DFT results

r2SCAN+rVV10 with HSE06 band edges run on Y2Si2O7 (110) [C2/m]/MgV2O6 (001) [C2/m] finished: valence band offset of the film with respect to the substrate = 0.13 eV, conduction band offset of the film with respect to the substrate = 2.76 eV